Computed values

| Crystal | Space group | Case | Theory | Result |
|---|---|---|---|---|
| (001)-oriented HfMoGe surface | Pnma | slab thickness = 12.4 Å | rev-vdW-DF2 | density of states within about 0.2 eV of the Fermi energy 0.526 states/eV per atom |
| (11-20)-oriented CsLaTe2 surface | R-3m | slab thickness = 11.7 Å | DFT-r2SCAN | CBM depth below vacuum 2.50 eV |